Simulation summary

According to r²SCAN ΔSCF on r²SCAN+rVV10 geometries, a surface Si atom (bonded to Si and 2 Ge, and to C of the adsorbate; 1.5 Å below the adsorbate-free surface's top heavy atom) beside reacted AlMe3 (split into C2H7AlO (with OH from the slab, with no bond to the surface) and CH3 (on Si)) on Si0.5Ge0.5(100), with OH on each dimer's Si and H on its Ge, on alternate sides of the row (coverage 0.82 per nm²) (remark: its lab check passed, but had no case like this; one random arrangement of the alloy; other products may be lower) has a core-level Si 2p3/2 binding energy (from the vacuum level of the adsorbate-free surface, calibrated to one measured line) of 103.91 eV, a core-level Si 2p3/2 binding-energy shift (relative to the substrate's own line) of 0.27 eV, an initial-state part of the Si 2p3/2 shift (relative to the substrate's own line) of 0.04 eV and a final-state (screening) part of the Si 2p3/2 shift (relative to the substrate's own line) of 0.23 eV.

According to r²SCAN ΔSCF on r²SCAN+rVV10 geometries, an O atom (bonded to C and Si, and to Ti of the surface; O-C 1.42 Å, O-Si 1.71 Å, O-surface Ti 2.27 Å) of intact adsorbed Si(nPr)(OMe)3 on bare TiN(100) (coverage 0.56 per nm²) (remark: its lab check passed, but had no case like this; the hole is probably overscreened in this small cell) has a core-level O 1s binding energy (from the Fermi level, calibrated to one measured line) of 533.58 eV.